| crystal | symmetry | system | method | remark | result |
|---|---|---|---|---|---|
| Au₄Ti | C2/m | Sn replacing Au (Sn_Au), substitution level 1/24 | r2SCAN+SOC | - | density of states within about 0.4 eV of the Fermi level 0.661 states/eV per atom |
| S₈SnTaW₂ | - | neutral S vacancy defect (Vac_S) (next to 2 Sn and 1 W) in a sheet, supercell size: 36 atoms, reference: pure elements | LDA | doubtful: it includes the strain energy of another functional's geometry | defect formation energy 1.1 eV |